DFT results

With r²SCAN+rVV10, we obtain for PtCOCl<sub>2</sub> (P4<sub>2</sub>/m) an average Bader volume per Pt atom of 21.2 Å3, an average Bader volume per C atom of 9.3 Å3, an average Bader volume per O atom of 19.1 Å3 and an average Bader volume per Cl atom of 27.2 Å3.

With r²SCAN+rVV10, we obtain for CuS<sub>2</sub>F (C222<sub>1</sub>) an average Bader volume per Cu atom of 10.4 Å3, an average Bader volume per S atom of 19.7 Å3 and an average Bader volume per F atom of 13.0 Å3.

Calculations on Co<sub>7</sub>Ni<sub>2</sub> (P-31m) with DFT (r2SCAN) yield an average Bader volume per Co atom of 10.6 Å3 and an average Bader volume per Ni atom of 10.9 Å3.

With DFT (r2SCAN), we obtain for Mg<sub>2</sub>Rh<sub>3</sub>Al<sub>5</sub> (C2/c) an average Bader volume per Mg atom of 5.9 Å3, an average Bader volume per Rh atom of 31.0 Å3 and an average Bader volume per Al atom of 9.9 Å3.

Calculations on monoclinic Rb3Ce2USe6 (C2/m, monoclinic) with r²SCAN+rVV10 yield an average Bader volume per Rb atom of 28.9 Å3, an average Bader volume per Ce atom of 21.8 Å3, an average Bader volume per U atom of 23.1 Å3 and an average Bader volume per Se atom of 39.9 Å3.

Calculations on Mg4Te3Se (R3m) with r²SCAN+rVV10 yield an average Bader volume per Mg atom of 7.4 Å3, an average Bader volume per Te atom of 57.4 Å3 and an average Bader volume per Se atom of 49.6 Å3.

With DFT (r2SCAN), we obtain for Ba<sub>2</sub>MgIn<sub>2</sub> (C2/m) an average Bader volume per Ba atom of 33.7 Å3, an average Bader volume per Mg atom of 14.3 Å3 and an average Bader volume per In atom of 50.6 Å3.

With r²SCAN+rVV10, we obtain for C11H17NO5 (P21) an average Bader volume per C atom of 7.7 Å3, an average Bader volume per H atom of 6.5 Å3, an average Bader volume per O atom of 14.3 Å3 and an average Bader volume per N atom of 22.3 Å3.

Calculations on BaAu2AlSe4 (I222) with r²SCAN+rVV10 yield an average Bader volume per Ba atom of 26.3 Å3, an average Bader volume per Au atom of 24.1 Å3, an average Bader volume per Al atom of 6.1 Å3 and an average Bader volume per Se atom of 31.3 Å3.

With r²SCAN+rVV10, we obtain for Ba2AuPaTe5 (Cmc21) an average Bader volume per Ba atom of 28.2 Å3, an average Bader volume per Au atom of 26.7 Å3, an average Bader volume per Pa atom of 22.2 Å3 and an average Bader volume per Te atom of 41.2 Å3.

Calculations on K<sub>2</sub>CoP<sub>4</sub>O<sub>12</sub> (Cc) with r²SCAN+U yield an average Bader volume per K atom of 20.2 Å3, an average Bader volume per Co atom of 9.5 Å3, an average Bader volume per P atom of 2.9 Å3 and an average Bader volume per O atom of 16.2 Å3.

With DFT (r2SCAN), we obtain for monoclinic copper(II) fluoride an average Bader volume per Cu atom of 9.3 Å3 and an average Bader volume per F atom of 12.6 Å3.

Calculations on Sc<sub>12</sub>Fe<sub>6</sub>Al (Im-3) with DFT (r2SCAN) yield an average Bader volume per Sc atom of 14.6 Å3, an average Bader volume per Fe atom of 25.9 Å3 and an average Bader volume per Al atom of 42.6 Å3.

With r²SCAN+rVV10, we obtain for Ba<sub>2</sub>Pd<sub>2</sub>Sb (C2/c) an average Bader volume per Ba atom of 26.4 Å3, an average Bader volume per Pd atom of 25.0 Å3 and an average Bader volume per Sb atom of 32.6 Å3.

Calculations on MnICl3 (P21/c) with r²SCAN+U+rVV10 yield an average Bader volume per Mn atom of 10.0 Å3, an average Bader volume per I atom of 43.0 Å3 and an average Bader volume per Cl atom of 27.9 Å3.

With DFT (r2SCAN), we obtain for TiTaN (Pnma) an average Bader volume per Ti atom of 9.4 Å3, an average Bader volume per Ta atom of 18.1 Å3 and an average Bader volume per N atom of 10.8 Å3.

With r²SCAN+U+rVV10, we obtain for TlMn<sub>2</sub>Br<sub>6</sub> (P-31m) an average Bader volume per Tl atom of 26.6 Å3, an average Bader volume per Mn atom of 12.2 Å3 and an average Bader volume per Br atom of 35.7 Å3.

With r²SCAN+U, we obtain for V<sub>4</sub>O<sub>7</sub>F<sub>5</sub> (P1) an average Bader volume per V atom of 6.7 Å3, an average Bader volume per O atom of 14.5 Å3 and an average Bader volume per F atom of 13.3 Å3.

Calculations on BaFeF<sub>4</sub> (Cmc2<sub>1</sub>) with r²SCAN+U yield an average Bader volume per Ba atom of 23.6 Å3, an average Bader volume per Fe atom of 9.7 Å3 and an average Bader volume per F atom of 14.6 Å3.

With DFT (r2SCAN), we obtain for ThCr2Si2-type BaRu<sub>2</sub>As<sub>2</sub> (I4/mmm) an average Bader volume per Ba atom of 26.5 Å3, an average Bader volume per Ru atom of 18.5 Å3 and an average Bader volume per As atom of 22.0 Å3.

With r²SCAN+rVV10, we obtain for BaCa<sub>2</sub>PbCl<sub>8</sub> (P2/m) an average Bader volume per Ba atom of 27.1 Å3, an average Bader volume per Ca atom of 13.6 Å3, an average Bader volume per Pb atom of 24.1 Å3 and an average Bader volume per Cl atom of 35.4 Å3.

Calculations on La<sub>3</sub>Al<sub>3</sub>Ge<sub>2</sub> (Cmcm) with DFT (r2SCAN) yield an average Bader volume per La atom of 25.3 Å3, an average Bader volume per Al atom of 20.0 Å3 and an average Bader volume per Ge atom of 32.3 Å3.

Calculations on Cu(NH3)2Cl2 (Cmcm) with r²SCAN+U+rVV10 yield an average Bader volume per Cu atom of 10.7 Å3, an average Bader volume per N atom of 14.2 Å3, an average Bader volume per H atom of 3.3 Å3 and an average Bader volume per Cl atom of 28.1 Å3.

Calculations on Pd<sub>3</sub>Ag<sub>2</sub>Zn (Cmmm) with DFT (r2SCAN) yield an average Bader volume per Pd atom of 16.5 Å3, an average Bader volume per Ag atom of 15.7 Å3 and an average Bader volume per Zn atom of 11.2 Å3.

Calculations on ScPtSi2 (Pnma) with DFT (r2SCAN) yield an average Bader volume per Sc atom of 10.9 Å3, an average Bader volume per Pt atom of 24.4 Å3 and an average Bader volume per Si atom of 16.3 Å3.

With DFT (r2SCAN), we obtain for MgRh<sub>4</sub>Zn<sub>2</sub>Sn (P4/mmm) an average Bader volume per Mg atom of 5.0 Å3, an average Bader volume per Rh atom of 18.4 Å3, an average Bader volume per Zn atom of 11.3 Å3 and an average Bader volume per Sn atom of 14.2 Å3.

With DFT (r2SCAN), we obtain for Cs4AuSe (I41/amd) an average Bader volume per Cs atom of 48.4 Å3, an average Bader volume per Au atom of 63.9 Å3 and an average Bader volume per Se atom of 55.1 Å3.

With DFT (r2SCAN), we obtain for Ba<sub>4</sub>IrAu (I4/mcm) an average Bader volume per Ba atom of 33.8 Å3, an average Bader volume per Ir atom of 47.2 Å3 and an average Bader volume per Au atom of 49.8 Å3.

With DFT (r2SCAN), we obtain for La2NiRh3Ge4 (P-4m2) an average Bader volume per La atom of 20.8 Å3, an average Bader volume per Ni atom of 14.8 Å3, an average Bader volume per Rh atom of 20.0 Å3 and an average Bader volume per Ge atom of 16.9 Å3.

Calculations on Cu2InAlTe4 (I-42m) with r²SCAN+rVV10 yield an average Bader volume per Cu atom of 17.0 Å3, an average Bader volume per In atom of 24.2 Å3, an average Bader volume per Al atom of 8.8 Å3 and an average Bader volume per Te atom of 40.0 Å3.

With r²SCAN+rVV10, we obtain for C<sub>6</sub>H<sub>16</sub>Cl<sub>4</sub>N<sub>2</sub>Pb (P2<sub>1</sub>/c) an average Bader volume per N atom of 12.9 Å3, an average Bader volume per H atom of 5.4 Å3, an average Bader volume per Pb atom of 23.7 Å3, an average Bader volume per C atom of 10.5 Å3 and an average Bader volume per Cl atom of 34.8 Å3.

With r²SCAN+rVV10, we obtain for (N2H5)2(C6O4Cl2) (P21/c) an average Bader volume per C atom of 7.7 Å3, an average Bader volume per H atom of 2.5 Å3, an average Bader volume per O atom of 15.5 Å3, an average Bader volume per N atom of 13.2 Å3 and an average Bader volume per Cl atom of 25.6 Å3.